How well do first-principles methods describe Dy3Ni13B2 (P6/mmm)?

Lattice constant a: calculated: PBE 4.93 Å | lab: 4.949 Å (298 K); 4.922 Å (298 K)
Lattice constant c: calculated: PBE 10.88 Å | lab: 10.906 Å (298 K)